Simulation summary

quartz (silicon dioxide) (P3221), phosphorus incorporated on the silicon sublattice paired with interstitial oxygen, charge-state-specific ground-state geometry
functional: HSE06 hybrid DFT
remark: not checked against measurements
transition level above valence band (0/-1): 3.12 eV
pressure coefficient of the transition level's height above the valence band (0/-1): 67 meV/GPa
pressure coefficient of the transition level's depth below the conduction band (0/-1): 38 meV/GPa

beta-trisilicon tetranitride (P63/m), rhodium incorporated on the silicon sublattice, overall spin moment 3 μB when the defect charge is -2, 2 μB when it is -3, metastable arrangement when it is -3
functional: HISS
remark: one charge is never the lowest (negative U); this method missed its lab check
transition level above valence band (-2/-3): 5.59 eV
transition level below conduction band (-2/-3): 1.04 eV

4H-carborundum, ruthenium incorporated on the carbon sublattice, 2a site, CN = 4 (Si), d_avg = 1.89 Å
functional: G0W0 from r2SCAN + r2SCAN relaxation energies
remark: less sure for a partly filled d or f shell; a charge may not be stable; the host's gap may be too narrow; not converged with the cell's size; not checked against measurements
transition level above valence band (-1/-2): 3.11 eV

molybdenite (molybdenum(IV) sulfide) (P63/mmc), silicon incorporated on the molybdenum sublattice
functional: G0W0 from r2SCAN + r2SCAN+rVV10 relaxation energies
remark: not converged with the cell's size; not checked against measurements
transition level above valence band (-1/-2): 0.81 eV

excess Co atom in non-crystalline Si3N4, averaged over the lowest-energy site in each cell
functional: HSE06 on r2SCAN geometries
remark: not checked against measurements; a learned potential made the glass; the guest binds to a flaw of the glass in some cells
transition level above valence band (+2/+1): 1.65 eV
transition level above valence band (+1/0): 2.25 eV

free-standing ML TiS3 with Ti incorporated on an interior S lattice site
functional: dielectric-dependent range-separated hybrid r2SCAN
remark: a shallow level, mostly set by the cell's size; depends on the cell's size; the same atoms are lower as another defect; such values missed their lab check
transition level above valence band (+1/0): 0.91 eV
transition level below conduction band (+1/0): 0.60 eV
transition level relative to the vacuum level (+1/0): -5.12 eV

an extra Al atom in amorphous MgAl2O4, mean over cells' lowest sites
functional: DD-PBE0 on r2SCAN geometries
remark: not checked against measurements; a learned potential made the glass; a charge between them is left out, as it didn't stay on the guest
transition level above valence band (+3/+1): 5.27 eV

aluminium nitride, silicon incorporated on the aluminum sublattice paired with an aluminum monovacancy, charge-state-specific ground-state geometry
functional: HSE06 hybrid DFT
remark: not checked against measurements
transition level above valence band (-1/-2): 2.47 eV
pressure coefficient of the transition level's height above the valence band (-1/-2): 5 meV/GPa
pressure coefficient of the transition level's depth below the conduction band (-1/-2): 38 meV/GPa

inverse spinel dizinc stannate (P4122), bismuth incorporated on the tin sublattice
functional: G0W0 from r2SCAN + r2SCAN relaxation energies
remark: spin-orbit coupling matters here, and is left out; the host's gap may be too narrow; not converged with the cell's size; not checked against measurements
transition level above valence band (+1/0): 2.63 eV
transition level above valence band (0/-1): 2.86 eV

S-site Si in free-standing 1T-SnS2 single layer
functional: dielectric-dependent range-separated hybrid r2SCAN
remark: the same atoms are lower as another defect; such values missed their lab check
transition level above valence band (0/-1): 2.61 eV
transition level below conduction band (0/-1): 0.97 eV
transition level relative to the vacuum level (0/-1): -5.41 eV

elemental silicon, antimony at a substitutional site
functional: r2SCAN with HSE06 band edges + a hydrogenic model with r2SCAN's band mass
remark: this method missed its lab check
transition level above valence band (+1/0): 1.11 eV
transition level below conduction band (+1/0): 0.03 eV
lab value: Si (Fd-3m): defect level above the valence band = 1.07 eV (for Sb, donor), defect level below the conduction band = 0.039 eV (for Sb, donor, Si site)

corundum (aluminium oxide), tin incorporated on the aluminum sublattice
functional: G0W0 from r2SCAN + r2SCAN relaxation energies
remark: the host's gap may be too narrow; not converged with the cell's size; not checked against measurements
transition level above valence band (+1/-1): 6.53 eV

YAl3N4 (yttrium aluminum nitride) (Cm), copper incorporated on the aluminum sublattice, ordered-alloy cell, site 2a, N coordination number 4, mean interatomic distance to these N atoms 1.96 Å
functional: G0W0 from r2SCAN + r2SCAN relaxation energies
remark: less sure for a partly filled d or f shell; the host's gap may be too narrow; a doubtful quasiparticle; not converged with the cell's size; not checked against measurements
transition level above valence band (0/-1): 1.03 eV

bixbyite yttrium(III) oxide, platinum incorporated on the yttrium sublattice, substitutional on Wyckoff letter d (multiplicity 24), surrounded by 6 oxygen atoms averaging 2.28 Å away
functional: G0W0 from r2SCAN + r2SCAN relaxation energies
remark: spin-orbit coupling matters here, and is left out; less sure for a partly filled d or f shell; a charge may not be stable; the host's gap may be too narrow; not converged with the cell's size; not checked against measurements
transition level above valence band (+1/0): 2.75 eV
transition level above valence band (0/-1): 2.77 eV

ordered Ge0.25Si0.75 (P-4m2), interstitial iron, ordered alloy
functional: HSE06 hybrid DFT
remark: a lower state may be missing; less sure for a partly filled d or f shell; this method missed its lab check
transition level above valence band (+1/0): 0.67 eV
transition level below conduction band (+1/0): 0.25 eV

diamond-cubic Ge (Fd-3m), As on Ge's site
functional: DD-RSH-CAM + a hydrogenic model with r2SCAN's band mass
remark: an unsure finite-size correction; spin-orbit coupling matters here, and is left out; too shallow, from the light mass at Γ; not converged with the cell's size; this method missed its lab check
transition level above valence band (+1/0): 0.71 eV
transition level below conduction band (+1/0): 0.00 eV
lab value: Ge (Fd-3m): defect level below the conduction band = 0.01 eV (for As, donor), defect level below the conduction band = 0.013 eV (for As, donor, substitutional)

substitutional defect Zr_Mo in an unsupported 2H-MoSe2 sheet one monolayer thick
functional: r2SCAN+rVV10
remark: such values missed their lab check
transition level above valence band (+1/0): -0.15 eV
transition level below conduction band (+1/0): 1.72 eV
transition level relative to the vacuum level (+1/0): -5.73 eV
transition level above valence band (0/-1): 0.60 eV
transition level below conduction band (0/-1): 0.97 eV
transition level relative to the vacuum level (0/-1): -4.98 eV

zircon-type hafnium orthosilicate, indium incorporated on the silicon sublattice
functional: DD-RSH-CAM
remark: the carriers may be the host's own; a charge may not be stable; this method missed its lab check
transition level above valence band (+3/+2): 0.99 eV
transition level below conduction band (+3/+2): 7.87 eV

a vacancy of Hf in free-standing monolayer 1T-HfS2
functional: dielectric-dependent range-separated hybrid r2SCAN
remark: one charge is never the lowest in HSE06 (negative U); such values missed their lab check
transition level above valence band (+1/0): 0.45 eV
transition level below conduction band (+1/0): 2.61 eV
transition level relative to the vacuum level (+1/0): -7.05 eV
transition level above valence band (0/-1): 2.21 eV
transition level below conduction band (0/-1): 0.85 eV
transition level relative to the vacuum level (0/-1): -5.29 eV

O on Se's site in free-standing monolayer GeSe (puckered)
functional: r2SCAN+rVV10 + spin-orbit coupling
remark: one charge is never the lowest in HSE06 (negative U); an unsure charge correction; such values missed their lab check
transition level above valence band (-1/-2): 1.57 eV
transition level below conduction band (-1/-2): 0.00 eV
transition level relative to the vacuum level (-1/-2): -3.40 eV

substrate-free 1L 2H-WS2 with one N adatom
functional: HSE06 hybrid DFT
remark: the same atoms are lower as another defect; such values missed their lab check
transition level above valence band (+1/0): 0.34 eV
transition level below conduction band (+1/0): 2.03 eV
transition level relative to the vacuum level (+1/0): -5.78 eV
transition level above valence band (0/-1): 1.62 eV
transition level below conduction band (0/-1): 0.74 eV
transition level relative to the vacuum level (0/-1): -4.49 eV

excess Al atom in non-crystalline Al2O3, averaged over the lowest-energy site in each cell
functional: PBEsol on r2SCAN geometries
remark: not checked against measurements; a learned potential made the glass; this method may prefer other sites; a charge between them is left out, as it didn't stay on the guest
transition level above valence band (+3/+1): 2.66 eV

free-standing ML WSi2N4 with O incorporated on an interior N lattice site
functional: r2SCAN+rVV10
remark: such values missed their lab check
transition level above valence band (+1/-1): 1.58 eV
transition level below conduction band (+1/-1): 0.67 eV
transition level relative to the vacuum level (+1/-1): -3.64 eV

Zn_Sn in a puckered SnSe single layer without substrate
functional: r2SCAN+rVV10
remark: one charge is never the lowest in HSE06 (negative U); such values missed their lab check
transition level above valence band (0/-1): 1.45 eV
transition level below conduction band (0/-1): -0.07 eV
transition level relative to the vacuum level (0/-1): -3.20 eV
transition level above valence band (-1/-2): 1.49 eV
transition level below conduction band (-1/-2): -0.10 eV
transition level relative to the vacuum level (-1/-2): -3.16 eV

OH on an outer site of N in free-standing monolayer MoSi2N4
functional: dielectric-dependent range-separated hybrid r2SCAN
remark: such values missed their lab check
transition level above valence band (+1/0): 0.27 eV
transition level below conduction band (+1/0): 2.58 eV
transition level relative to the vacuum level (+1/0): -5.76 eV

monoclinic HfO2 (P21/c), interstitial Mo, net spin 1 μB at charge +3 and 2 μB at charge +2, in a metastable form at charge +2
functional: DD-r2SCAN
transition level above valence band (+3/+2): 3.55 eV
transition level below conduction band (+3/+2): 3.03 eV

Zr_i (intralayer) in free-standing monolayer 1T-ZrS2
functional: r2SCAN+rVV10
remark: such values missed their lab check
transition level above valence band (+2/+1): 0.98 eV
transition level below conduction band (+2/+1): 0.55 eV
transition level relative to the vacuum level (+2/+1): -5.82 eV

InAl7N8 (Cm), Si on In's site, an ordered alloy
functional: r2SCAN with HSE06 band edges + a hydrogenic model with r2SCAN's band mass
remark: the host's gap may be too narrow; this method missed its lab check
transition level above valence band (+1/0): 4.48 eV
transition level below conduction band (+1/0): 0.05 eV

indium(III) nitride, interstitial tantalum
functional: r2SCAN with HSE06 band edges + a hydrogenic model with r2SCAN's band mass
remark: an unsure finite-size correction; a lower state may be missing; spin-orbit coupling matters here, and is left out; less sure for a partly filled d or f shell; this method missed its lab check
transition level above valence band (+5/+4): 0.55 eV
transition level below conduction band (+5/+4): 0.13 eV
transition level above valence band (+4/+3): 0.59 eV
transition level below conduction band (+4/+3): 0.09 eV
transition level above valence band (+3/+2): 0.63 eV
transition level below conduction band (+3/+2): 0.05 eV

Si2ON2 (Cmc21), H on N's site
functional: G0W0 from r2SCAN + r2SCAN relaxation energies
remark: the host's gap may be too narrow; the carriers probably lie mostly on the host's atoms; not converged with the cell's size; not checked against measurements
transition level above valence band (+2/0): 2.36 eV
transition level above valence band (0/-2): 5.60 eV

magnesia, interstitial phosphorus
functional: DD-RSH-CAM
remark: a lower state may be missing; an unsure finite-size correction; the host's gap may be too wide; this method missed its lab check
transition level above valence band (+5/+3): 2.94 eV
transition level below conduction band (+5/+3): 5.59 eV

interstitial Zn atom in amorphous hydrogenated silicon carbonitride, a-SiCN:H, containing 39 at.% H, averaged over the lowest-energy site in each cell
functional: HSE06 on r2SCAN geometries
remark: not checked against measurements; the glass is a bond-switching model
transition level above valence band (+2/0): 1.35 eV